Calculated properties

Within transition-state theory on rev-vdW-DF2//r²SCAN+rVV10 (no better than guessing on published processes), the initial uptake of (1,3-cyclohexadiene)(p-cymene)ruthenium after the inhibitor bis(dimethylamino)dimethylsilane (100 Pa; a layer with a one-molecule gap in each cell wherever it stays, which leaves SiOCH with none) on Ru(0001) (bare) versus SiOCH, represented by methylated amorphous SiO2 with 2.8 Si–CH3 and 1.4 OH per nm² (precursor at 10 Pa) (remark: this method missed its lab check on sticking probabilities; first steps on ideal surfaces, not a film's selectivity; one patch of a glass that a learned potential made; the limits are for a further step that takes 1 s or no time; the slab may have a lower form; this approach missed its lab check on selectivity; uptake on Ru(0001) is rough; uptake on SiOCH may be too low) is found to have a minimum log10 ratio of the uptake rate on Ru(0001) to that on SiOCH at 150 °C of 4.1, a minimum log10 ratio of the uptake rate on Ru(0001) to that on SiOCH at 250 °C of 3.5, a minimum log10 ratio of the uptake rate on Ru(0001) to that on SiOCH at 350 °C of 3.1, an upper estimate of log10 of the uptake rate on Ru(0001) relative to SiOCH at 150 °C of 10.3, an upper estimate of log10 of the uptake rate on Ru(0001) relative to SiOCH at 250 °C of 11.1 and an upper estimate of log10 of the uptake rate on Ru(0001) relative to SiOCH at 350 °C of 11.6.